DFT results

HSE06+D3(BJ) gives TiTe2Se (space group P21/m) a formation energy of -0.77 eV atom⁻¹.
SevenNet-l3i5 (machine-learned potential) predicts that trigonal MgLuNi2P2 (space group P-3m1, No. 164) has a Voigt–Reuss–Hill shear modulus of 40.98 GPa, an aggregate Young's modulus Y (VRH) of 108.6 GPa, a stiffness matrix element C11 of 235.1 GPa, a stiffness matrix element C12 of 116.5 GPa, a stiffness matrix element C13 of 72.02 GPa and a stiffness matrix element C33 of 90.12 GPa.
DFT (PBEsol) gives phase III KNO3 a lowest zone-center optical phonon frequency (negative if imaginary) of 92.86 cm^-1.
hybrid DFT (HSE06) predicts that monoclinic ordered Mo0.5W1.5Ta (space group P2/m, No. 10) has an average volume per atom of 16.3 Å³/atom.
DFT (LDA) gives monoclinic BaZrAsPO8 (space group Cm, No. 8) ((001)-plane biaxial strain: -1.6%) a calculated minimum direct band gap of 4.173 eV.
HSE03+SOC predicts that trigonal Zr3Ta2AlC2 (space group P3m1, No. 156) has a calculated energy band gap of 0.00 eV.
PET-OMat-S (machine-learned potential) predicts that tetragonal Ti2Pt2TlSb (space group I-42d, No. 122) has a Voigt–Reuss–Hill shear modulus of 49.68 GPa, an aggregate Young's modulus Y (VRH) of 132.8 GPa, a stiffness matrix element C11 of 186.8 GPa, a stiffness matrix element C12 of 109.2 GPa, a stiffness matrix element C13 of 109.0 GPa and a stiffness matrix element C33 of 189.3 GPa.
DFT (r2SCAN) gives rhombohedral Mg2Zn3SSe4 (space group R3m, No. 160) ((10-10)-plane biaxial strain: -0.8%) a calculated energy band gap of 2.17 eV.
DFT (PBEsol) gives orthorhombic ZrV2C2 (space group Immm, No. 71) an elastic-constant Debye temperature T_D of 705.4 K.
hybrid DFT (HSE06) gives tetragonal ZnAl2HfN4 (space group I-42m, No. 121) (remark: doubtful) a hole effective mass (harmonic mean over directions) of 1.613 m_e.
evGW@r2SCAN predicts that fluorite-type BaF2 (remark: doubtful: differences from other cells or methods may come from unequal k-meshes, smearings or other settings) has a calculated energy band gap of 10.90 eV. When BaF2 (Fm-3m) is measured, the band gap is 10.6 eV.
DFT (r2SCAN) predicts that trigonal ordered GaP0.5Sb0.5 (space group P3m1, No. 156) (+1% axial strain in the [1-100] direction) has a unit cell dimension a of 4.110 Å, a unit-cell edge length c of 6.754 Å, a density of 4.944 g/cm3, a mean distance to the closest neighbouring atom of 2.445 Å, a minimum first-shell distance around P of 2.371 Å and a longest P bond length in the first coordination shell of 2.480 Å.